1. Mg2Co4AsP3 [Amm2]: hybrid DFT (HSE06) heat of formation -0.33 eV/atom
2. Fe$_3$Ni$_3$Pt(100) surface [I4mm, No. 107], film thickness 6.4 Å: hybrid DFT (HSE06) D(E) averaged from about 0.2 eV below to about 0.2 eV above E$_F$ 0.249 states/eV per atom, DOS spin polarization near E$_F$ 2.06 %, largest single-site spin moment (m$_{max}$) 3.427 Bohr magnetons
3. In$_2$NNi$_6$ [Fm$\bar{3}$m, No. 225]: N12 D(E) averaged from about 0.2 eV below to about 0.2 eV above E$_F$ 0.617 states/eV per atom
4. HfN$_2$Sc(110) surface [P4/mmm, No. 123], film thickness 11.2 Å: optB86b-vdW D(E) averaged from about 0.2 eV below to about 0.2 eV above E$_F$ 0.286 states/eV per atom
5. AgInSe$_4$Si [I$\bar{4}$, No. 82]: TASK computed widest band gap in the vicinity of the Fermi level 2.339 eV, computed E$_{gap}$ (HOMO-LUMO) 2.339 eV
6. CrF$_6$FeTl$_2$ [I4/mmm, No. 139], neutral Li interstitial ($\mathrm{Li_{i}}$), 30-site supercell: PBEsol+U (remark: doubtful: the moment doesn't fit the electron count, so bands are partly filled on this k-mesh) net spin magnetic moment per cell 24.09 Bohr magnetons, largest single-site spin moment (m$_{max}$) 3.800 Bohr magnetons
7. Y6Bi3TeSe2 [C2/m]: DFT (r2SCAN) unit-cell edge length a 7.515 Å, b-axis length 12.97 Å, lattice parameter c 7.468 Å, density 7.002 g/cm3, avg. NN distance r$_{NN}$ 2.998 Å, ∠(a, c) of the conventional cell 109.6 °
8. Cu$_4$TaZn$_5$ [P4/mmm, No. 123], neutral Cu-on-Ta antisite ($\mathrm{Cu_{Ta}}$), 40-site supercell: BEEF-vdW D(E) averaged from about 0.4 eV below to about 0.4 eV above E$_F$ 0.307 states/eV per atom
9. MnFe2Co2Ni7 [P4/mmm], Pt substituting for Co, 1 in 8: DFT (PBEsol) D(E) averaged from about 0.4 eV below to about 0.4 eV above E$_F$ 0.931 states/eV per atom, DOS spin polarization near E$_F$ -20.44 %, net spin magnetic moment per cell 62.87 Bohr magnetons, largest single-site spin moment (m$_{max}$) 3.130 Bohr magnetons
10. SnTiNb2S8, neutral Nb vacancy (site 1 of 2) in a sheet, 36-atom cell, from the pure elements: DFT (PBEsol) formation enthalpy 4.55 eV
11. Bi$_3$S$_2$Sb$_3$Te$_7$ [P1, No. 1], 2D sheet, 1L: r2SCAN+D3(BJ) (remark: doubtful) directionally averaged hole effective mass (harmonic mean) 0.559 m_0
12. trivanadium tetrasulfide [P6$_3$/m, No. 176], W atom occupying a vanadium lattice site ($\mathrm{W_{V}}$), sublattice concentration 1/12: DFT (PBEsol) energy of substitution 1.28 eV